{"formula": "monolayer SnS2 on a polar monolayer of CuGaP2Se6", "case": "√3×√3 on 1×1 cells, rotated by 30°, the polar layer strained to fit, the polar layer's dipole towards SnS2, which lies on its side with the Cu", "xc": "optB86b-vdW", "remark": "not checked against measurements; sensitive to the choice of valence shells", "interlayer adhesion energy [meV/Å²]": 21.65, "vertical distance between the nearest atomic planes of adjacent layers [angstrom]": 3.070}